DFT results

Q: What does r2SCAN meta-GGA give for the yttrium gold silicide Y3Au4Si4 (space group Immm)?
A: The electronic DOS in a window of about ±0.4 eV centered on the Fermi energy is 0.329 states/eV per atom.

Q: What does r2SCAN meta-GGA give for a Hg-for-Ag substitution (site 1 of 2) in silver bismuth selenide Ag3BiSe4 (space group I-42m) (substituted fraction x = 1/12)?
A: The substitutional energy is -0.4 eV.

Task: estimate the r2SCAN meta-GGA result for La2Ir (space group P-3m1).
Answer: a-axis length 4.249 angstrom and c lattice constant 6.832 angstrom

Task: estimate the PBEsol+DMFT result for a (010)-cut slab of titanium iron arsenide Ti4Fe2As3 (approximately 11 Å in thickness, {10-10}-oriented with respect to the parent hexagonal axes).
Answer: largest screened d-shell local moment in the paramagnetic phase 1.961 Bohr magnetons and maximum equal-time d-shell moment 2.394 Bohr magnetons

Q: What does HSE06 hybrid DFT give for a (001) slab of calcium diselenite (CaSe2O5) (space group C2/c) (8.0 Å thin film)?
A: The specific surface energy is 0.2 J/m2.

Task: estimate the HSE06 hybrid DFT result for a Zn-for-Ga substitution in Ti2MnIr2CuGa2 (space group P-4m2) (substituted fraction x = 1/8).
Answer: electronic DOS in a window of about ±0.4 eV centered on the Fermi energy 0.236 states/eV per atom

Task: estimate the DFT-LDA result for a (001) slab of scandium manganese germanide ScMnGe (space group P4/nmm) (20.2 Å thin film) (remark: doubtful: it includes the strain energy of another functional's geometry).
Answer: specific surface energy 1.1 J/m2

Q: What does BEEF-vdW give for the iron cobalt germanide Fe5CoGe6 (space group P2/m) (remark: doubtful: the result may owe much to the strain of another method's geometry)?
A: The largest on-site spin moment is 1.623 Bohr magnetons.

Q: What does HSE06 hybrid DFT give for a Ga-for-Ge substitution (site 1 of 3) in Ge3Si2 (space group C2/c) (substituted fraction x = 1/18)?
A: The calculated widest band gap in the vicinity of the Fermi level is 0.856 eV and the calculated ε(lowest unoccupied) − ε(highest occupied) is 0.000 eV.
Measurements on Si0.4Ge0.6 (alloy, amorphous) find an optical gap of 1.53 eV (film, hydrogenated (about 10 at.% H), E04 gap (absorption 10^4 cm-1), photothermal deflection spectroscopy).

Task: estimate the N12 result for a sheet of HfVSnS6 (space group Cm) (1 layer).
Answer: E_vac − E_VBM 5.9 eV

Task: estimate the PET-OMat-S (machine-learned potential) result for an Ir-for-Pt substitution in niobium platinum silicide NbPtSi (space group Pnma) (substituted fraction x = 1/8).
Answer: substitutional energy -0.1 eV

Task: estimate the DFT (PBEsol) result for AgNi3In (space group C2/m).
Answer: calculated VBM–CBM gap 0.0 eV